Formula; Functional; Result
Σ5 (210) CSL boundary in Cu with S-for-Cu substitution at the large-volume site; PET-MAD (a learned potential); "GB segregation energy E_seg per defect -1.01 eV; grain boundary energy -0.166 J/m²; excess volume 1.27 Å"
Σ7(123) grain boundary in W with F at interstitial site 3 in a 2-fold supercell; PET-MAD (a learned potential); "GB segregation energy E_seg per defect -3.23 eV; excess volume 0.516 Å"
Ru (10-15) GB with O_i (site 3) + C_Ru (loose site) + S_Ru (tight site); PET-MAD (a learned potential); "GB segregation energy E_seg per defect -0.807 eV; grain boundary energy 0.506 J/m²; excess volume 0.954 Å"
(11-24) ruthenium grain boundary decorated with fluorine in interstice 1 and boron in interstice 2; PET-MAD (a learned potential); "GB segregation energy E_seg per defect -1.61 eV; grain boundary energy 0.1 J/m²; excess volume 0.679 Å"